First-principles data

Compound & Symmetry & Case & Theory & Result \\
\hline
K2HgPbO4 & P2/m & - & HSE06 & crystal density 7.200 g/cm3; average nearest-neighbor distance 2.341 angstrom; unit-cell edge length a 6.109 angstrom; b lattice parameter 3.407 angstrom; lattice constant c 6.475 angstrom; β (conventional cell) 109.8 ° \\
Mg3SSe2 & Immm & - & DSH & theoretical energy band gap 3.24 eV \\
Sn2SiS3Se3 & P3m1 & on the lattice of Sn2GeS3Se3 & HSE06+D3(BJ) & lowest optical phonon frequency at Γ (imaginary shown as negative) 24.26 1/cm \\
SnGeO2 & P4/nmm & +1% uniaxial strain along [100] & rev-vdW-DF2 & E_strain 0.027 meV atom⁻¹; uniaxial stress (+ tensile, − compressive) 0.225 GPa \\